Computed values

Calculations on Cu at the Ir/TiN coincidence phase boundary with (111) planes facing each other and Ti-terminated TiN (one solute per 1.02 nm² of interface, lattice-matched at 16:13 surface cells with a 13.9° twist, mismatch strain of 0.8% and 0.8% taken up by TiN) with DFT-r2SCAN (remark: not checked against measurements; an idealized interface, with no sites tried inside the TiN; the conductor would break within itself first) yield a ΔE_seg (free surface) for a solute moving from a bulk Ir substitutional site onto the TiN fracture surface, negative if bound of -0.18 eV.
Calculations on Sc segregant at the Σ11 (113)[1-10] STGB in fcc Ir (areal solute density 1/0.86 nm⁻²) with DFT-r2SCAN (remark: not checked against measurements) yield an E_seg^FS (substitutional site in bulk Ir → most stable site on either fracture surface, negative = bound) of -0.94 eV.